| compound | system | method | remark | quadrupole coupling C_Q of ¹¹⁵In [MHz] | field-gradient asymmetry η |
|---|---|---|---|---|---|
| InGaZnO4 (amorphous) | In atom (with a share of the trapped electrons; neighbours O at 2.13, 2.26, 2.32, 2.33 and 2.60 Å; nearest metal In at 2.93 Å; 2.01 Å from the defect) at an O vacancy holding one H (charge -1; as H on metal; the missing O was bonded to 2 In, 1 Ga and 1 Zn; nearest metals In at 1.6 Å, In at 2.0 Å, Zn at 2.2 Å, Ga at 3.3 Å and Ga at 3.4 Å) | HSE06 on r2SCAN geometries | such values missed their lab check, which had only other elements; a learned potential made the glass; metals trap two of the electrons, and in HSE06 such forms are almost never as stable as charge +1 | -290 | 0.81 |